First-principles data

Compound	Space group	System	Method	Remark	Result
Gd2O3	Ia-3	neutral O vacancy, O-rich	r²SCAN	-	formation enthalpy 6.76 eV
AgAlTeSe	I212121	Al vacancy	r2SCAN+rVV10 with HSE06 band edges	-	trap level E_t − E_v (-2/-1) 1.16 eV; trap depth E_c − E_t (-2/-1) 0.90 eV; trap level E_t − E_v (-3/-2) 1.73 eV; trap depth E_c − E_t (-3/-2) 0.34 eV
potassium hexafluorogermanate	P3̄m1, No. 164	F self-interstitial, in the growth environment that most promotes this defect	r2SCAN with HSE06 band edges	-	formation energy with the Fermi level at midgap 2.05 eV
Mo₃Si₄	I4/mmm, No. 139	(101)-oriented surface, Si termination above Mo, Si, Mo, Si and Mo	r²SCAN	-	directionally averaged tensile surface stress 2.3 N/m
LiVO₂(TeO₃)	P2₁2₁2₁, No. 19	self-trapped hole (STH)	r²SCAN	-	polaron self-trapping energy 0.71 eV; level energy relative to the VBM (E − E_VBM) 1.73 eV; lattice distortion energy 1.02 eV; hopping barrier 0.25 eV
rhombohedral barium titanate	-	interstitial Ni	HSE06	further charges may be stable	trap level E_t − E_v (+2/+3) 0.74 eV; trap depth E_c − E_t (+2/+3) 3.46 eV; trap level E_t − E_v (+1/+2) 2.80 eV; trap depth E_c − E_t (+1/+2) 1.40 eV
Ca2Sb2S5	P21/c	(10-1) surface, ending in Ca over S	r2SCAN+rVV10	-	specific surface energy 0.54 J m-2
zinc-blende boron nitride	-	Mo diffusing interstitially, doubly positive	RPA+ on HSE06's orbitals	this method missed its lab check	barrier to long-range migration in 3D 1.73 eV
Rb₃Tl₂I₅	C2/m, No. 12	interstitial H	r2SCAN+rVV10 with HSE06 band edges	-	N_unpaired (q = +1) 0.00; N_unpaired (q = 0) 1; N_unpaired (q = -1) 0.00
BaZnMo₂O₈	P3̄m1, No. 164	(011̄2)-oriented surface, 2 O termination above O, from the bulk band edges	HSE06	-	valence band maximum below the vacuum level 8.78 eV
CdInPSe	R3m, No. 160	F-on-Se substitution, in the growth environment that most promotes this defect	r2SCAN+rVV10 with HSE06 band edges	further charges may be stable	formation energy with the Fermi level at midgap 0.69 eV
Sc₅RuGa₄	P4/mmm, No. 123	(001)-oriented surface, Sc termination above Ru	r²SCAN	-	work function φ 3.02 eV
MgMnSi₂O₆	C2/c, No. 15	(010)-oriented surface, MgO₂ termination above MnO₂, from the bulk band edges	HSE06	-	electron affinity (EA) 2.52 eV
Sc3Ru3Ge2B	P-62m	(0001) surface, ending in Ru3Ge2 over Sc3B and, on the other side, ending in Sc3B over Ru3Ge2	r²SCAN	-	surface energy γ̄ (mean of top and bottom surfaces) 2.09 J m-2; average of the principal surface stresses (mean of both faces, tension positive) 2.7 N/m
MgSeO3·2H2O	P21/c	(010) surface, ending in H (out of OH) over H, O (out of MgSeOH), O, O, MgSeH (out of MgSeOH), O, O (out of OH) and H	r²SCAN	-	specific surface energy 0.49 J m-2
NiPdGe	P4/nmm	dilute Ga solute	r²SCAN	it replaces Ge; with a chemical potential of -1.06 eV for the replaced atom	solution energy relative to the elemental solute -1.39 eV
Sr₆TiO₈	Fm3̄m, No. 225	Co-on-Ti substitution	HSE06	further charges may be stable	trap level E_t − E_v (0/+1) 0.71 eV; trap depth E_c − E_t (0/+1) 4.04 eV; trap level E_t − E_v (-1/0) 1.31 eV; trap depth E_c − E_t (-1/0) 3.44 eV; trap level E_t − E_v (-2/-1) 2.46 eV; trap depth E_c − E_t (-2/-1) 2.28 eV
pyrite-type rhodium diselenide	-	(110)-oriented surface, a half layer of Se termination above RhSe and Se	r²SCAN	-	specific surface energy 0.53 J m-2
BaUO4	Pbcm	(102) surface, ending in O over O and 2 O, from the bulk band edges	HSE06	-	valence band maximum below the vacuum level 7.06 eV
Mg₂GaSbN₄	Pmn2₁, No. 31	Mg-on-Ga antisite	DD-RSH-CAM	further charges may be stable	trap level E_t − E_v (-1/0) 1.03 eV; trap depth E_c − E_t (-1/0) 2.19 eV
Sr₂AlGeP	P2₁/m, No. 11	(001)-oriented surface, Sr termination above Ge	r2SCAN+rVV10	-	directionally averaged tensile surface stress -0.3 N/m
Pd₄Sb	I4/m, No. 87	(110)-oriented surface, a half layer of Sb termination above Pd	r²SCAN	-	change in distance of the outermost Sb atoms from the slab midplane on relaxation -0.28 Å
chalcopyrite silver aluminum sulfide	I4̄2d, No. 122	(110)-oriented surface, S termination above AgAl, from the bulk band edges	r²SCAN	-	valence band maximum below the vacuum level 6.38 eV
Cd4TeSe3	R3m	N on Se's site, site 3a at 0 0 0.06	r2SCAN+rVV10 with HSE06 band edges	-	trap level E_t − E_v (-1/0) 0.09 eV; trap depth E_c − E_t (-1/0) 0.83 eV
La₂Mn₃Cu₉P₇	P6̄, No. 174	(213̄1)-oriented surface, P termination above Mn₂CuP₃	r²SCAN	-	work function φ 4.09 eV
LiCuCO₃	P2₁/c, No. 14	F-on-O substitution, site multiplicity 4, Wyckoff letter e, coordinates 0.15 0.24 0.45	r2SCAN with HSE06 band edges	-	trap level E_t − E_v (-1/0) 1.39 eV; trap depth E_c − E_t (-1/0) 2.17 eV
CaCuSF	P4/nmm, No. 129	S monovacancy	r2SCAN with HSE06 band edges	further charges may be stable	zero-phonon line (ZPL) for hole capture at q = -1 2.70 eV; Franck–Condon relaxation energy on hole trapping by the -1 charge state 0.72 eV; ⟨ħω⟩ (h⁺ capture, initial q = -1) 20 meV; Huang–Rhys factor S (lower bound, hole capture, q = -1) 35.3; classical activation barrier to radiationless hole capture at a centre of charge -1 1.37 eV; PL band maximum ħω_max for radiative capture of a VBM hole in charge state -1 1.98 eV
Ag₂SnTeS₂	Imm2, No. 44	Sn monovacancy, in the growth environment that most promotes this defect	r2SCAN+rVV10 with HSE06 band edges	-	formation energy at the VBM for charge state +2 1.53 eV; formation energy at the VBM for charge state +1 1.25 eV; formation energy at the VBM for charge state 0 1.22 eV; formation energy at the VBM for charge state -1 2.26 eV; formation energy at the VBM for charge state -2 3.52 eV
Er₃CuSnS₇	P6₃, No. 173	N-on-S substitution, Wyck. 2b, frac. coords. 1/3 2/3 0.82	HSE06	further charges may be stable; 4f levels left out	trap level E_t − E_v (-1/0) 0.72 eV; trap depth E_c − E_t (-1/0) 1.76 eV
ZrSiO4	I41/amd	P on Si's site next to P on Si's site	r²SCAN	some electrons of P_Si–P_Si(-4) may be the host's own; P_Si–P_Si(-4) may not be converged; some electrons of P_Si(-3) may be the host's own	E_b (isolated defects minus complex) for P_Si (q = -3) + P_Si (q = -1) ⇌ (P_Si–P_Si) (q = -4) -0.01 eV
high-temperature trivanadium pentoxide	-	-	r²SCAN	-	magnetic moment per atom 0.62 Bohr magnetons per atom
baddeleyite (zirconia)	-	Ca-on-Zr substitution complexed with a Sc-on-Zr substitution	HSE06	shallow levels aren't counted	q_min (most negative stable charge) -3 e